DFT results

r²SCAN, for one domain at 0 K predicts that TiPN$_{3}$ (Cc) has an absolute value of the piezoelectric charge constant d$_{33}$ along the c axis of 1.6 pC/N.